DFT results

substitutional P on Si site 1 (3 Ge and 1 Si neighbors) in layer 2 of the a-Ti0.50(Si,Ge)0.50/Si0.5Ge0.5 interface (sample 4)
functional: r2SCAN (VASP, relaxed, force limit: 0.01)
energy change on segregation from the bulk: -0.568 eV
electron barrier height shift: -0.196 eV
dopant-induced volume change: 0.442 Å^3

B-on-Si substitution with 4 Ti and 4 Si neighbours in the film of the a-Ti0.33Si0.67-on-Si contact (site 10, sample 3)
functional: r2SCAN (VASP, relaxed)
energy change on segregation from the bulk: -1.07 eV
electron barrier height shift: -0.0633 eV
dopant-induced volume change: -2.57 Å^3

arsenic incorporated in the film on the Si site surrounded by 7 Ti and 2 Si atoms (site 6) in wide sample 3 of silicon contacted with amorphous Ti0.50Si0.50
functional: r2SCAN (VASP, relaxed)
energy change on segregation from the bulk: -0.516 eV
electron barrier height shift: 0.000547 eV
dopant-induced volume change: 2.62 Å^3

Sn-on-Si substitution with 6 Ti and 3 Si neighbours in the film of the a-Ti0.50Si0.50-on-Si contact (site 10, sample 14)
functional: PET-MAD (a learned potential, unrelaxed)
energy change on segregation from the bulk: 1.12 eV

Sb substituting for Si on the film side of the a-Ti0.50(Si,Ge)0.50/Si0.5Ge0.5 contact (site 6, coordinated to 4 Ti, 1 Ge and 1 Si, sample 12)
functional: PET-MAD (a learned potential, unrelaxed)
energy change on segregation from the bulk: -0.211 eV

Ga-on-Si substitution with 6 Ti and 3 Si neighbours in the film of the a-Ti0.50Si0.50-on-Si contact (site 5, sample 2)
functional: PET-MAD (a learned potential, unrelaxed)
energy change on segregation from the bulk: 0.218 eV

Ga for Ge in plane 3 (site 3, with 2 Ge and 2 Si as neighbours) at a contact of amorphous Ti0.50(Si,Ge)0.50 on Si0.5Ge0.5, sample 10
functional: r2SCAN (VASP, relaxed)
energy change on segregation from the bulk: -0.374 eV
electron barrier height shift: 0.346 eV
dopant-induced volume change: -3.86 Å^3

substitutional S on the Si site (site 1, 9 Ti and 1 Ge neighbors) in the amorphous Ti0.62(Si,Ge)0.38 contact film on Si0.5Ge0.5 (sample 4)
functional: PET-MAD (a learned potential, unrelaxed)
energy change on segregation from the bulk: -1.83 eV